Calculations on B2 CuSc [#221] with r2SCAN meta-GGA yield a ρ_calc of 5.32 g/cm3, an energy relative to the most stable decomposition products of -36 meV/atom, a cohesive energy (E_coh) of 4.23 eV per atom and a DOS at E_F of 0.62 per eV per atom.
Calculations on Ni2V2O7 (nickel pyrovanadate) [#14] with r2SCAN+U yield a ρ_calc of 4.40 g/cm3 and an energy relative to the most stable decomposition products of -5 meV/atom.
Calculations on Bi17GdTe17Se18S [#8] with r2SCAN+rVV10 yield a ρ_calc of 7.00 g/cm3, an energy relative to the most stable decomposition products of 70 meV/atom and a cohesive energy (E_coh) of 2.97 eV per atom.
Calculations on Ca3Li4Si2N6 [#12] with r2SCAN meta-GGA yield a ρ_calc of 2.86 g/cm3, an energy relative to the most stable decomposition products of 7 meV/atom and a cohesive energy (E_coh) of 4.52 eV per atom.
Calculations on Fe2Mo3O12 (ferric molybdate) [#230] with r2SCAN+U yield a ρ_calc of 3.77 g/cm3 and an energy relative to the most stable decomposition products of 60 meV/atom.
With r2SCAN meta-GGA, we obtain for Mo2Ta4Hf26C19N13 [#123] a ρ_calc of 13.07 g/cm3, a cohesive energy (E_coh) of 7.84 eV per atom and a DOS at E_F of 0.30 per eV per atom.
Calculations on Ta8PdCu [P4/m] (no spin) with r2SCAN+rVV10 yield a ρ_calc of 15.74 g/cm3, a cohesive energy (E_coh) of 7.45 eV per atom and a DOS at E_F of 0.829 per eV per atom.
With r2SCAN meta-GGA, we obtain for Nb2SrO4 [#25] a ρ_calc of 5.97 g/cm3, an energy relative to the most stable decomposition products of -24 meV/atom and a cohesive energy (E_coh) of 6.60 eV per atom.
With r2SCAN+U, we obtain for AlCoBe3LaO7 [#159] a ρ_calc of 4.85 g/cm3 and an energy relative to the most stable decomposition products of 83 meV/atom.
With r2SCAN meta-GGA, we obtain for Hg4Zr11N10 [P-3m1] a ρ_calc of 9.17 g/cm3, an energy relative to the most stable decomposition products of 24 meV/atom, a cohesive energy (E_coh) of 6.06 eV per atom and a DOS at E_F of 0.33 per eV per atom.
Calculations on Os8HfSc3 [#156] with r2SCAN meta-GGA yield a ρ_calc of 15.38 g/cm3, a cohesive energy (E_coh) of 7.37 eV per atom and a DOS at E_F of 0.848 per eV per atom.
With r2SCAN+rVV10, we obtain for GaGe2Sb [#122] a ρ_calc of 5.44 g/cm3, an energy relative to the most stable decomposition products of 111 meV/atom and a cohesive energy (E_coh) of 3.48 eV per atom.